{"compound": "(001)-oriented Zr2CuZn3 surface", "space_group": "#25", "system": "terminated by half a plane of Zn over Zr and Zn", "method": "r2SCAN", "electron work function [eV]": 4.5}
{"compound": "(10-11)-oriented Zr5CN4 surface", "space_group": "#166", "system": "terminated by half a plane of Zr over N, Zr, N, Zr and C", "method": "r2SCAN", "electron work function [eV]": 3.5}